Simulation summary

With DFT (LDA), we obtain for WSi3C4 (Fmm2, #42) a density of states within about 0.4 eV of the Fermi energy of 0.505 states/eV per atom.
With hybrid DFT (HSE06), we obtain for a neutral Nb monovacancy (site 3 of 3) in Nb3V2C2N3 (P3m1, #156) (40-site supercell) a density of states within about 0.4 eV of the Fermi energy of 0.297 states/eV per atom.
With hybrid DFT (HSE06), we obtain for Mg7Sc7P2Se12 (P1, #1) (middle pair) a density of states within about 0.4 eV of the Fermi energy of 0.409 states/eV per atom.
Calculations on LaGa2Al2 (I4/mmm) with TM yield a density of states within about 0.4 eV of the Fermi energy of 0.438 states/eV per atom.
Calculations on a Cu atom occupying a Ge lattice site (site 2 of 3) in La2Pd3ZnGe4 (C222, #21) (1/12 substitution) with HSEsol yield a density of states within about 0.4 eV of the Fermi energy of 0.333 states/eV per atom.
Calculations on LaGe3 (R-3m, #166) with DFT (PBEsol) yield a density of states within about 0.4 eV of the Fermi energy of 0.485 states/eV per atom.
Calculations on 1T-NbSe2 (P-3m1) with DFT (LDA) yield a density of states within about 0.4 eV of the Fermi energy of 0.543 states/eV per atom.
Calculations on a neutral Co monovacancy (site 3 of 3) in Co3Pt (I4/mmm, #139) (32-site supercell) with DFT (r2SCAN) yield a density of states within about 0.4 eV of the Fermi energy of 0.829 states/eV per atom, a spin polarization around the Fermi energy of -70.80 %, a total spin moment m_s of the cell of 48.2 Bohr magnetons and a highest spin moment of any atom of 2.113 Bohr magnetons.